Calculated properties

Crystal  Symmetry  Case  Theory  Surface energy γ [J/m^2]
ThHf3Sb  Cmcm  (010) surface  r2SCAN+rVV10  0.71